Formula, System, Functional, (-1/+1) charge transition level above the VBM [eV], (-1/+1) charge transition level below the CBM [eV]
2H-GaP, H interstitial defect (H_i), HSE06, 1.15, 1.01